Simulation summary

| Compound | Case | Functional | Remark | Mean phonon-defect scattering rate at 1.5 THz (force-constant perturbation only) [ns⁻¹] | Mean phonon-defect scattering rate at 2 THz (force-constant perturbation only) [ns⁻¹] | Mean phonon-defect scattering rate at 3 THz (force-constant perturbation only) [ns⁻¹] | Mean phonon-defect scattering rate at 4 THz (force-constant perturbation only) [ns⁻¹] | Mean phonon-defect scattering rate at 6 THz (force-constant perturbation only) [ns⁻¹] | Mean phonon-defect scattering rate at 8 THz (force-constant perturbation only) [ns⁻¹] |
|---|---|---|---|---|---|---|---|---|---|
| baddeleyite-type hafnium oxide | Cr_Hf, q = -1, S = 3/2, without phonon–carrier scattering, n_def = 1×10²⁰ cm⁻³ | HSE06 (partly with r2SCAN force constants) + T-matrix and Boltzmann transport | the same calculation in r2SCAN missed its lab check on dopants that give free carriers; the defect's scattering is probably a little low; leaves out scattering by the defect's spin or reorientation; the host's anharmonic force constants fit less well than usual | 1.1 | 4.8 | 42 | 47 | 47 | 64 |